- gas-phase reaction SiEt(OMe)3 → Si(OMe)3 + Et: a collision-limit estimate on ωB97M-V//PBE0-D3(BJ) (remark: not checked against measurements) upper bound on log10(k∞/s⁻¹) at 200 °C -23.8, upper bound on log10(k∞/s⁻¹) at 300 °C -16.2, upper bound on log10(k∞/s⁻¹) at 400 °C -10.8
- one Sb atom on free-standing single-layer h-BN with a tetravacancy (one N and its three neighbours) having 6 H-terminated rim atoms, one H each, relaxed adsorbed position, 74 atoms per periodic cell of the sheet: r²SCAN+rVV10 top filled electronic level, measured from the vacuum level on the side where the atom sits -5.89 eV, LUMO energy relative to the vacuum level on the atom's side -3.41 eV
- InGaZnO₄ (amorphous, low density, 4.75 g/cm³), Zn atom (bonded to 3 O and 1 H; to 3 O without the defect; 1.69 Å from the defect) at an O vacancy holding one H (charge -1; as H on metal; the missing O was bonded to 2 Ga and 1 Zn; nearest metals Zn at 1.7 Å, Ga at 1.7 Å, Ga at 2.9 Å, Ga at 3.5 Å and In at 3.8 Å): r2SCAN meta-GGA (remark: such values missed their lab check; a learned potential made the glass; metals trap two of the electrons, and in HSE06 such forms are almost never as stable as charge +1) nuclear quadrupole coupling constant C_Q of ⁶⁷Zn -22.5 MHz, η (EFG) 0.62
- polar orthorhombic HfO₂ (space group Pca2_1) with 12.5% of the cations replaced by Sc and 12.5% by Nb, zero pressure, one Hf₂₄Sc₄Nb₄O₆₄ SQS: r²SCAN+rVV10 density 9.287 g/cm³, effective phonon frequency of the polar modes 308 cm⁻¹
- alpha-quartz silica, iron replacing silicon, lowest formation energy configuration for each q: HSEsol (remark: not checked against measurements) (0/1+) level relative to the valence band maximum 0.56 eV, d(ET − EV)/dp, +1/0 level 76 meV/GPa, shift per unit pressure of the (+1/0) trap depth measured from the conduction band edge, EC − ET 28 meV/GPa
- (110)-oriented W with a (2×1) superstructure of O in threefold hollows (one O per two surface W atoms), reaction SiMe3(NMe2) → SiMe3* + NMe2* (SiMe3(NMe2) = (dimethylamino)trimethylsilane), cell footprint 1.13 nm²: RPBE//r²SCAN+rVV10 (remark: r2SCAN+rVV10 missed its lab check on barriers) reaction barrier from the adsorbed state 1.46 eV, transition-state energy relative to the separated reactants 1.95 eV
- Al (space group Fm-3m), V migration by the vacancy mechanism, path: the lowest for long-range travel, on Al's site, paired with a vacancy of Al: DFT (PBEsol) (remark: this method missed its lab check) lowest principal value of the elastic dipole difference, saddle point minus orientation-averaged ground state (positive = expansive) -1.5 eV, intermediate principal value of the saddle-point elastic dipole tensor relative to the orientation-averaged ground state (positive = expansive) 2.1 eV, max. principal value of the migration dipole tensor, transition state minus orientational average of the ground state (> 0 for expansion) 7.7 eV
- PbRh (space group P6/mmm, no. 191), after r2SCAN structural relaxation: r²SCAN+SOC + Boltzmann transport with a constant mean free path (remark: the same calculation in r2SCAN missed its lab check; so anisotropic that a polycrystal's value can lie far from the mean) Hall carrier density at 295 K from the absolute value of the average Hall coefficient 0.706 ×10²² cm⁻³